Formula & Symmetry & System & Theory & Volume [Å3/atom] \\
\hline
Al2GaP3 & #156 & biaxial ε∥ = -3.6%, (0001) plane & PBEsol & 19 \\